DFT results

At the HSE06 level, ZrNi5 [Cmmm] (-0.8% uniaxial strain along [010]) shows a volume of 12.0 Å³/atom.
According to r2SCAN+SOC, YOs<sub>2</sub>GeAs [I4mm] has a volume of 17.7 Å³/atom.